crystal  space group  functional  result
CaSnS3  P21/c  r²SCAN+rVV10  shortest Sn–S distance 2.34 Å; shortest Ca–S distance 2.81 Å
Zr3FeRh2  P4/mmm, no. 123  DFT-r2SCAN  shortest Zr–Fe distance 2.78 Å; shortest Zr–Rh distance 2.80 Å
MgAg7Zn5  Imm2, no. 44  DFT-r2SCAN  distance between nearest zinc atoms 2.54 Å; shortest Ag–Zn distance 2.64 Å; distance between nearest silver atoms 2.77 Å; shortest Mg–Ag distance 3.12 Å
BaPdZn6  P4/mmm  DFT-r2SCAN  shortest Pd–Zn distance 2.58 Å; distance between nearest zinc atoms 2.60 Å; shortest Ba–Zn distance 3.43 Å
Li2AgLaI6  R3, no. 146  r²SCAN+rVV10  shortest Li–I distance 2.92 Å; shortest Ag–I distance 3.00 Å; shortest La–I distance 3.14 Å
potassium tetrabromozincate (K2ZnBr4)  P21, no. 4  r²SCAN+rVV10  shortest Zn–Br distance 2.40 Å; shortest K–Br distance 3.25 Å
SrF2  Pnma  DFT-r2SCAN  shortest Sr–F distance 2.43 Å
RuRh2Al3  P4/mmm  DFT-r2SCAN  shortest Ru–Al distance 2.55 Å; shortest Rh–Al distance 2.57 Å
AgBSe2  Pna21, no. 33  DFT-r2SCAN  shortest B–Se distance 2.07 Å; shortest Ag–Se distance 2.60 Å
Ba2Cu3F10  C2/m  DFT-r2SCAN  shortest Cu–F distance 1.88 Å; shortest Ba–F distance 2.67 Å
Ti2WGe6  C222  DFT-r2SCAN  distance between nearest germanium atoms 2.63 Å; shortest Ti–Ge distance 2.64 Å; shortest W–Ge distance 2.65 Å
La3LuCu2O8  P4mm  r²SCAN+U  shortest Cu–O distance 1.97 Å; shortest Lu–O distance 2.24 Å; shortest La–O distance 2.36 Å
La2Mg3Pd2  C2/m, no. 12  DFT-r2SCAN  shortest Mg–Pd distance 2.79 Å; shortest La–Pd distance 3.03 Å
Fr3Rb2IO6  C2/m  DFT-r2SCAN  shortest I–O distance 1.91 Å; shortest Rb–O distance 2.89 Å; shortest Fr–O distance 2.95 Å
LaPtAuSn2  P4/nmm, no. 129  DFT-r2SCAN  shortest Pt–Sn distance 2.60 Å; shortest Au–Sn distance 2.77 Å; shortest La–Sn distance 3.49 Å
Ca4PtAg3  Pm, no. 6  DFT-r2SCAN  distance between nearest silver atoms 2.80 Å; shortest Pt–Ag distance 2.85 Å; shortest Ca–Pt distance 3.02 Å; shortest Ca–Ag distance 3.04 Å